Simulation summary

r²SCAN+rVV10 gives one K atom on free-standing graphene with a trivacancy (where it lands) an atoms-in-molecules (AIM) charge on K of 0.89 e, a local magnetic moment on the K atom from Hirshfeld partitioning of 0.04 μ_B, a total magnetisation of 1 μ_B and a closest K–C distance of 2.83 Å. r²SCAN-D4//ωB97X-D3(BJ) predicts that the formation of the Sc(NCO)2⁺/NCO⁻ ion pair in electron collisions with free Sc(NCO)3 molecules (remark: not checked against measurements) has a thermochemical threshold at 0 K of 8.46 eV. transition-state theory on r²SCAN+rVV10 gives the reaction [C2H3O2]* + Ru(tmm)(CO)3 → [C2H3O2]Ru(tmm)(CO)2* + CO (Ru(tmm)(CO)3 = tricarbonyl(trimethylenemethane)ruthenium) at a full inhibitor layer of acetic acid (bound by AcOH + NH2* → C2H3O2* + NH3; 4.3 per nm²) on amorphous Si3N4 with surface densities of 4.3 NH2 and 4.3 NH per nm² (1.16 nm² periodic slab, gas held at 10 Pa) (remark: not checked against measurements; an unconfirmed saddle; its edge-sharing tetrahedra may be unusually reactive; one patch of a glass that a learned potential made; the slab has a lower form; with estimated vibrations) an Arrhenius activation energy of the reaction from the adsorbed state at 250 °C of 1.95 eV, a log₁₀ of the Arrhenius prefactor for the surface reaction starting from the adsorbed state, in s⁻¹, at 250 °C of 13.5, a log k (base 10, k in s⁻¹) for the surface reaction from the adsorbed state at 250 °C of -5.3, a log10 of the back-reaction rate constant in s⁻¹ at 250 °C of 8.2 and a log10 of the reaction probability at 250 °C of -17.7. a collision-limit estimate on ωB97M-V//PBE0-D3(BJ) gives the gas-phase reaction MoCl4(OiPr) → MoCl3(OiPr) + Cl (remark: not checked against measurements) an upper-limit estimate of log10(k∞ / s⁻¹) at T = 200 °C of -7.6, an upper-limit estimate of log10(k∞ / s⁻¹) at T = 300 °C of -3.3 and an upper-limit estimate of log10(k∞ / s⁻¹) at T = 400 °C of -0.3. ωB97X-D3(BJ) gives the reactant complex of the gas-phase ligand exchange MoF6 + AlH(CH3)2 → MoHF5 + Al(CH3)2F (singlet) a ΔS with respect to the free reactants at 298 K and 1 bar of -139.9 J/(mol K) and an overall charge on the first reactant's atoms by Hirshfeld (stockholder) partitioning of 0.20 e. r²SCAN+rVV10//rev-vdW-DF2 gives the reaction SiCl2OH* → SiCl2* + OH* on Mo/Si-terminated tetragonal MoSi2(110) (remark: the same calculation in rev-vdW-DF2 missed its lab check) an intrinsic activation energy of the surface step, from the adsorbed reactant of 0.61 eV. r2SCAN predicts that Si substituting for Al at the coincidence interface of RuAl(110) with Ta-terminated WC-type TaN(0001) (one solute atom per 1.51 nm², matched at 6:10 surface cells, rotated by 24.7°, TaN strained by 1.6% and -0.5%) (remark: not checked against measurements; an idealized interface, with no sites tried inside the TaN) has a min E_seg vs. substitutional solute in bulk RuAl (E_seg < 0: segregation favored) of -0.23 eV. scalar-relativistic PBE0 predicts that an isolated pair of neutral Li and Ar atoms (lowest electronic state found, head-on collision, by centre-of-mass energy) (remark: not checked against measurements) has a r_min at 1000 eV of 0.2376 Å and a r_min at 3000 eV of 0.1243 Å. CCSD(T)//PBE0-D3(BJ) gives the gas-phase reaction MoF3Cl2 → MoF3Cl + Cl an enthalpy of bond dissociation at 298 K of 231.7 kJ/mol. r2SCAN predicts that grain boundary diffusion of Cr along the Σ5 (310)[001] symmetric tilt grain boundary in fcc Au (remark: this method missed its lab check; may depend on the cell's width; metastable, as the host can rebuild around the defect) has a diffusion barrier of the Cr interstitial or interstitialcy along [001] of 0.46 eV and a diffusion barrier of the Cr interstitial or interstitialcy along [1-30] of 0.53 eV. HSE06 (partly with r²SCAN force constants) + T-matrix and Boltzmann transport predicts that In-site Er in ZB indium phosphide (1 × 10²⁰ neutral defects per cubic centimeter) (remark: the same calculation in r2SCAN missed its lab check) has an average defect scattering rate of 0.5 THz phonons from the force-constant difference alone of 0.083 ns⁻¹, an average defect scattering rate of 1 THz phonons from the force-constant difference alone of 1.9 ns⁻¹, an average defect scattering rate of 1.5 THz phonons from the force-constant difference alone of 22 ns⁻¹, an average defect scattering rate of 2 THz phonons from the force-constant difference alone of 40 ns⁻¹ and an average defect scattering rate of 3 THz phonons from the force-constant difference alone of 12 ns⁻¹. LC-ωPBE + transition-state theory with a kT/h prefactor predicts that a near-interface Ge dangling bond with three Ge back-bonds at Al2O3/Ge(001) (0.7 Å into the Ge from interface 1, the upper (001) face of Ge against Al2O3, total charge 0, reaction: Ge• + H2O → Ge-OH + H) (remark: one path at one site in one model; the released atom ends up bonded, not free; not checked against measurements) has a log10(k_rev/s⁻¹) with zero-point energy correction at 125 °C of 7.9 and a log10(k_rev/s⁻¹) with zero-point energy correction at 400 °C of 10.2. rev-vdW-DF2 gives CH2OH(a) → CHOH(a) + H(a) on the Al-terminated (110) face of Al3Ti (remark: not checked against measurements) a ΔE_rxn (species adsorbed separately) of 0.70 eV. RPBE//rev-vdW-DF2 gives SiH3I(a) → SiH2I(a) + H(a) on the Si-terminated (110) face of Mo3Si (remark: it probably has a faster way to split; the top lies below the separated reactants or products) an intrinsic activation energy of the surface step, from the adsorbed reactant of 0.15 eV and an apparent activation energy relative to the gas-phase reactant of -0.80 eV. PBE0-D3(BJ) on r²SCAN+rVV10 geometries predicts that the reaction Si-N + CH3OH → Si-OCH3 + H-N of one molecule with one Si-N bond in amorphous hydrogenated silicon carbonitride (a-SiCN:H) containing 39 at.% hydrogen (Si36N22C28H54 model) (for the bond that gave the lowest TS in the search) (remark: barely checked against measurements; the glass is a bond-switching model; probably about 0.2 eV too low, to judge by coupled cluster on molecules; the attacked bond doesn't fully break) has a transition-state energy above the molecule's lowest state beside the bond of 0.94 eV. r2SCAN predicts that silicon carbide (space group #186) (4H, (11-20)[0001] shear, all other stress components relaxed) has a strain normal to the shear plane at 21% shear strain of -1.4 %, a strain normal to the shear plane at 24.5% shear strain of -1.9 %, a strain normal to the shear plane at 28% shear strain of -2.4 % and a strain normal to the shear plane at 31.5% shear strain of -3.1 %. transition-state theory on HSE06-D3(BJ)//r²SCAN+rVV10 predicts that the reaction O-H* + HfCl4 → O-HfCl3* + HCl on hydroxylated m-ZrO2(-111) with 4.5 × 10¹⁴ bridging OH/cm² (1.33 nm² periodic slab, gas held at 10 Pa) (remark: r2SCAN+rVV10 missed its lab check on sticking probabilities; a higher saddle may lie on the way; an unconfirmed saddle; includes a rearrangement of the surface; the saddle covers only part of the step; the saddle may be that of another motion; with estimated vibrations) has an Arrhenius activation energy of the reaction from the adsorbed state at 250 °C of 1.08 eV and a log k (base 10, k in s⁻¹) for the surface reaction from the adsorbed state at 250 °C of 2.8. ωB97M-V//ωB97X-D3(BJ) predicts that dissociative electron ionisation of isolated Ir(C2H4) (products: Ir⁺, C2H4, 2 e⁻) (remark: not checked against measurements; a ground state's spin is unsure) has a thermochemical threshold at 0 K of 10.76 eV. r2SCAN predicts that an O atom (bonded to 2 Ga and 1 Zn; 3.04 Å from the defect) at an O vacancy (charge 0; the missing O was bonded to 2 In and 1 Ga; nearest metals In at 1.7 Å, In at 2.1 Å, Ga at 2.4 Å, Ga at 3.1 Å and Ga at 3.4 Å) in amorphous phase of InGaZnO4 (270 K/ps quench) (remark: such values missed their lab check; a learned potential made the glass; the structure isn't a minimum in HSE06) has a ¹⁷O quadrupole coupling constant (C_Q) of 4.34 MHz and a quadrupolar asymmetry parameter ηQ of 0.72. PBE0-D3(BJ)//ωB97X-D3(BJ) gives electron-impact ion-pair formation from gas-phase Si2H3 giving SiHSiH⁺ and H⁻ (parent molecule: disilenyl radical) (remark: not checked against measurements) a thermochemical threshold at 0 K of 9.57 eV. ωB97X-D3(BJ) gives gaseous Si2Br6 (name: hexabromodisilane) a Hirshfeld atomic charge of each Br of -0.06 e and a Hirshfeld atomic charge of each Si of 0.17 e. HSE06 gives GaN (wurtzite), Sc content 8.33% of cation sites (relaxed lattice parameters and positions (zero stress), one Ga44Sc4N48 SQS, no configurational averaging) (remark: not checked against measurements) a basal-plane static dielectric constant at fixed strain of 9.54 and a static relative permittivity εr along c at constant strain of 10.82. r²SCAN+rVV10 predicts that the band of the Si-O stretch of OH bonded to Si (mixed with the motion of the slab's own bonds; bend of OH bonded to Si; one mode per cell) at the reacting site before the step O-HfCl3* + N2H4 → O-HfCl2(NHNH2)* + HCl (earlier: HfCl4 binds at O-H and loses Cl as HCl) on Q³ α-cristobalite SiO2(101) surface (4.9 SiOH nm⁻²) (1.6 nm² per periodic cell) (remark: such values missed their lab check in r2SCAN+rVV10) has a harmonic vibrational frequency of 967 cm⁻¹ and an ω_harm (D in place of H) of 944 cm⁻¹. ωB97M-V//PBE0-D3(BJ) gives the gas-phase reaction Ti(C5Me5)(OMe)3 + H2O → Ti(C5Me5)(OH)(OMe)2 + MeOH (remark: not checked against measurements; the barrier from the reactants' complex may be much higher) an enthalpy of activation at 298 K (one step, relative to separated reactants) of 15.4 kJ/mol, a one-step Gibbs activation energy at 298 K and 1 bar with respect to the free reactants of 69 kJ/mol, a one-step Gibbs activation energy at 500 K and 1 bar with respect to the free reactants of 103 kJ/mol and a one-step Gibbs activation energy at 700 K and 1 bar with respect to the free reactants of 136 kJ/mol.